Simulation summary

Compound & Case & Method & Remark & Nuclear quadrupole coupling constant C_Q of ¹⁷O [MHz] \\
\hline
low-density amorphous InGaZnO4 (4.75 g/cm³) & O atom (bonded to 1 In, 1 Ga and 1 Zn at 1.78 to 2.06 Å), defect-free, melt-quenched sample 1 & HSE06 on r2SCAN geometries & such values missed their lab check; a learned potential made the glass & 4.82 \\